Computed values

At the DFT-HSE06 level, silicon replacing yttrium (Si_{Y}) in cubic yttrium sesquioxide (charge 0, spin 1/2, on the Y site with 6 O at a mean 2.28 Å, about C1 symmetry, nucleus: O with 4 Y at 2.23 to 2.30 Å, 4.26 Å from the atom with the most spin, mean of 2 alike) (remark: this charge is never the stable one) shows a principal ¹⁷O hyperfine value (smallest in size) of -14.0 MHz, a principal ¹⁷O hyperfine value (middle in size) of -14.6 MHz, a principal ¹⁷O hyperfine value (largest in size) of -24.3 MHz and a core-polarization part of the isotropic ¹⁷O hyperfine coupling of 2.03 MHz. According to DFT-HSE06, a chlorine–magnesium defect pair (Cl_{O}–Mg_{Ga}) in beta-gallium sesquioxide (charge +1, spin 1/2, on the O site with 3 Ga at a mean 1.91 Å and the Ga site with 6 O at a mean 2.00 Å, about C1 symmetry, nucleus: O with 2 Ga at 1.92 to 2.09 Å and 1 Mg at 2.17 Å, with the most spin) has a principal ¹⁷O hyperfine value (smallest in size) of 75.6 MHz, a principal ¹⁷O hyperfine value (middle in size) of 78.1 MHz, a principal ¹⁷O hyperfine value (largest in size) of -311 MHz and a core-polarization part of the isotropic ¹⁷O hyperfine coupling of 110 MHz. According to DFT-HSE06, an aluminum–hydrogen defect pair (Al_{Mg}–H_{i}) in MgO (magnesium monoxide) (charge +1, spin 1/2, about Cs symmetry, nucleus: O with 1 Al at 1.89 Å, 1 H at 1.98 Å and 5 Mg at 2.07 to 2.43 Å, 1.98 Å from the atom with the most spin) (remark: this charge is never the stable one) has a principal ¹⁷O hyperfine value (smallest in size) of -70.5 MHz, a principal ¹⁷O hyperfine value (middle in size) of -70.6 MHz, a principal ¹⁷O hyperfine value (largest in size) of -121 MHz and a core-polarization part of the isotropic ¹⁷O hyperfine coupling of 12.9 MHz. At the DFT-HSE06 level, a vacancy–hydrogen defect pair (v_{O}–H_{i}) in hexagonal lanthanum sesquioxide (charge -3, spin 1, on the O site with 4 La at a mean 2.39 Å, about C3v symmetry, nucleus: O with 4 La at 2.34 to 2.43 Å, 2.39 Å from the atom with the most spin, mean of 6 alike) (remark: not fully relaxed) shows a principal ¹⁷O hyperfine value (smallest in size) of -0.16 MHz, a principal ¹⁷O hyperfine value (middle in size) of -0.63 MHz, a principal ¹⁷O hyperfine value (largest in size) of -3.06 MHz and a core-polarization part of the isotropic ¹⁷O hyperfine coupling of 0.55 MHz.